Computed values

HSE06+D3 run on PtSSe (C2/m), 2D slab, layer count 1 finished: ⟨dNN⟩ = 2.409 Å, vertical height h between the lowest and highest atoms = 2.766 Å, unit cell dimension a = 3.587 Å, lattice parameter b = 6.212 Å